First-principles data

Task: estimate the DFT-PBEsol result for antisite disorder in Al3V in I4/mmm (D022 structure, long-range order parameter 0.00, where 1 is ordered and 0 random) (remark: a cell changed shape, which a film might not allow).
Answer: crystallographic density Dx 3.68 g/cc and volume change relative to the perfect crystal with the same number of lattice sites (uncertainty at least 0.5 percentage points) 3.3 %

Q: What does transition-state theory on optB88-vdW//r2SCAN+rVV10 give for the reaction [C4H9O3P]H* + MoO2Cl2 → [C4H9O3P]MoOCl2(OH)* at a full inhibitor layer of butylphosphonic acid (bound by BuPO3H2 → PC4H10O3* + ½ H2; 5.9 per nm²) on Mo(110) (clean surface) (cell footprint 1.54 nm², gas pressure set to 10 Pa) (remark: not checked against measurements; a higher saddle may lie on the way; the adsorbed precursor is ionized, so this holds only at about one per cell; with estimated vibrations)?
A: The log10 of the site-normalized net reaction rate in s⁻¹ at 250 °C, with competing channels neglected is -23.3, the log10 of the site-normalized net reaction rate in s⁻¹ at 400 °C, with competing channels neglected is -18.4 and the log10 of the site-normalized net reaction rate in s⁻¹ at 550 °C, with competing channels neglected is -15.2.

Q: What does hybrid DFT (HSE06) give for a substitutional Sb impurity at the Zn site in inverse spinel Zn2SnO4 in #91 (4c site, 4-fold coordinated by oxygen, average site–O distance 1.99 Å) (remark: the host's gap may be too narrow)?
A: The ε(3+/+) − Ev is 1.84 eV and the Ec − ε(3+/+) is 1.49 eV.

Q: What does RPBE//rev-vdW-DF2 give for AlBrI2 adsorbed on the Al-terminated Al3Ti(110) surface (remark: the same calculation in rev-vdW-DF2 missed its lab check on binding energies)?
A: The ΔG_ads (harmonic approximation, 200 °C, 10 Pa) is 0.04 eV, the ΔG_ads (harmonic approximation, 300 °C, 10 Pa) is 0.31 eV and the ΔG_ads (harmonic approximation, 400 °C, 10 Pa) is 0.58 eV.

Task: estimate the ωB97M-V//ωB97X-D3(BJ) result for the gas-phase reaction SiCl3(CH2CH2CH3) + HOSiH2OSiH2OH → SiCl2(CH2CH2CH3)(OSiH2OSiH2OH) + HCl (second reactant: a molecular model of a pair of neighbouring silanols; surface modeled: silica).
Answer: Eckart tunneling coefficient of the highest-lying transition state at 100 °C 1, Eckart tunneling coefficient of the highest-lying transition state at 200 °C 1, Eckart tunneling coefficient of the highest-lying transition state at 300 °C 1 and Eckart tunneling coefficient of the highest-lying transition state at 400 °C 1

Task: estimate the DFT (LDA) result for Pca2₁ HfO2 with Y on 6.25% and Nb on 6.25% of the cation sites (zero stress, single Hf28Y2Nb2O64 SQS, single domain, axis 1 ∥ long axis, axis 3 ∥ P (fluorite reference)) (remark: not checked against measurements).
Answer: elastic constant C11 415 GPa, elastic constant C22 408 GPa, elastic constant C33 390 GPa, elastic constant C23 138 GPa, elastic constant C13 132 GPa and elastic constant C12 168 GPa

Task: estimate the r2SCAN with a full core hole result for an O atom (neighbours Zn at 1.80 Å (which has 3 O), In at 2.07 Å (6 O), In at 2.14 Å (6 O)) in amorphous oxide with a metal composition of In:Ga:Zn = 4:2:3 (defect-free, melt-quenched sample 1, broadened by 1 eV, energy scale aligned to the experimental peak of ZnO) (remark: not checked against measurements; a learned potential made the glass).
Answer: O K-edge absorption intensity at the top of peak 1 of 3 (as a cross section) 1.26 Mb, O K-edge absorption cross section at the 2nd of 3 peaks 0.55 Mb and O K-edge XANES intensity at the top of peak 3 of 3 (as a cross section) 0.58 Mb

Q: What does r2SCAN+rVV10 give for an MFM capacitor at V = 0 (film: Pca21 Hf0.5Zr0.5O2 (001), both electrodes: W (110)) (8 cation planes thick, ordered alloy, at +2% biaxial strain, bcc W strained to fit the film, abrupt single-domain model, polarization counted from cubic fluorite, planes counted from the interface that the polarization points away from) (remark: not checked against measurements)?
A: The local density of states at the Fermi energy in cation plane 7 is 0.011 per eV per cation and the local density of states at the Fermi energy in cation plane 8 is 0.25 per eV per cation.

Task: estimate the hybrid DFT (HSE06) result for Ba2Bi3 in #71 (crystal structure from r²SCAN, cell edges a, b, c in order of increasing length) (remark: without dispersion, so weakly bound layers or chains may lie too far apart).
Answer: Sharvin conductance per unit area through the (111) plane 0.286 ×10¹⁵ S/m²

Task: estimate the spin-polarized r2SCAN+rVV10 on geometries relaxed without spin result for an MFM capacitor at V = 0 (film: Pca21 ZrO2 (111), both electrodes: WN (0001) with W termination) (tFE = 6 cation layers, WN (NiAs type) strained to the FE, abrupt interfaces, single domain, P referenced to Fm-3m fluorite) (remark: the same calculation in r2SCAN+rVV10 missed its lab check; includes any change in the interface's bonding).
Answer: n-type Schottky barrier for P away from the electrode relative to P toward it -0.57 eV

Task: estimate the DFT (r2SCAN) result for a Ga atom (bonded to 5 O; to 4 O without the defect; 2.91 Å from the defect) at interstitial H (charge -1; as a hydroxyl; nearest metals In at 2.6 Å, In at 2.7 Å, Ga at 2.9 Å, Ga at 3.0 Å and Ga at 3.2 Å) in indium gallium oxide (amorphous, 1 In per 2 Ga) (remark: such values missed their lab check; a learned potential made the glass; metals trap two of the electrons, and in HSE06 such forms are almost never as stable as charge +1; includes a lasting rearrangement of the glass; the sign means little, as η is near 1).
Answer: C_Q (e²qQ/h) of ⁷¹Ga 16.6 MHz and EFG asymmetry parameter η 0.96

Q: What does ωB97M-V/SMD//B3LYP-D4 give for the second transition state in the aqueous cleavage of the Ge-Cl bond of Ge(OH)3-Cl by H2O2 (keeping its O-O bond) (3 further explicit waters, etchant at 1 mol/L, associative path; at this point: Ge-Cl breaks)?
A: The Ge–Cl(leaving group) Wiberg bond index is 0.25, the IAO charge on the central Ge atom is 1.69 e and the partial charge on the leaving chlorine from intrinsic atomic orbital analysis is -0.66 e.